cubic K₂NpHfO₆ (space group #225) | r²SCAN+U | V/N 14.3 Å3/atom
tetragonal TiNi₆Ga (space group #123) | r²SCAN | V/N 11.2 Å3/atom
triclinic Na₂HgCdF₈ (space group #2) | r²SCAN | V/N 13.4 Å3/atom
MgRhSi3 (space group Imm2) | r²SCAN | V/N 15.7 Å3/atom